Calculated properties

Formula	Space group	System	Method	Remark	Result	measured
CuF3	P6322	-3% biaxial strain in the (10-10) plane	BLYP+D3(BJ)	without LO-TO splitting	top optical phonon 499 cm-1	-
orthorhombic Ag1 B1 Ti1	Cmcm, orthorhombic	-	HSE06	-	volume 13 Å³/atom	-
orthorhombic Ag1 Ni1 Ti4	Cmmm, orthorhombic	-	SevenNet-0 (machine-learned potential)	-	lowest optical phonon at the zone centre (negative if imaginary) 48.11 cm⁻¹	-
ullmannite-type IrBiS	-	-	PBEsol	-	energy of formation -0.3 eV/atom	-
BeS	P63/mmc	-	r2SCAN+D3(BJ)	-	volume 12 Å³/atom	-
trigonal Hf1 S2 Se4 Zr2	P3m1, trigonal	at the lattice parameters of Zr2PtS2Se4	HSE06	-	calculated smallest direct gap 1.659 eV	-
rhombohedral Ge2 Pb3 S3 Se2	R3m, rhombohedral	-	PET-MAD-S 1.6 (machine-learned potential)	doubtful: the cell is unstable against strain in DFT	elastic constant C11 85.28 GPa; elastic constant C12 26.31 GPa; elastic constant C13 29.01 GPa; elastic constant C33 44.40 GPa; elastic constant C44 1.01 GPa	-
monoclinic Al1 In3 O8 Sn1	Cm, monoclinic	-	r2SCAN0	-	calculated band gap 4.3 eV	-
wurtzite magnesium telluride	-	shear strain of +4.5% between the [11-20] and [0001] directions	HSE06	-	calculated band gap 3.2 eV	unstrained MgTe (β, wurtzite, P63mc): band gap 3.49 eV (direct)
rhombohedral C1 Cd1 Ti2	R3m, rhombohedral	-	PBEsol	-	lowest optical phonon at the zone centre (negative if imaginary) 84.77 cm⁻¹	-
tetragonal Au1 Li1 Pd6 Pt4	I4/mmm, tetragonal	-	r2SCAN	-	density of states within about 0.4 eV of the Fermi level 1.244 states/eV per atom	-
orthorhombic Hg3 Mg1 S2 Se2	Fmm2, orthorhombic	-	B3PW91	-	calculated band gap 1.3 eV	-
orthorhombic Ga1 N5 Sc4	Immm, orthorhombic	-	SevenNet-0 (machine-learned potential)	-	energy of formation -1.6 eV/atom	-
tetragonal C1 N1 Nb4	I-4m2, tetragonal	-	HSE06	-	calculated band gap 0.0 eV	-
rhombohedral Cd3 Mg2 S3 Te2	R3m, rhombohedral	-1.6% [11-20] uniaxial strain	HSE06	-	mean transverse strain 0.516 %	-
cubic Pd7 Ti1	Fm-3m, cubic	-	PBEsol	-	Poisson's ratio (Hill average) 0.340; longitudinal speed of sound in a polycrystal 5.169 km/s; transverse speed of sound in a polycrystal 2.546 km/s; elastic Debye temperature 348.7 K	-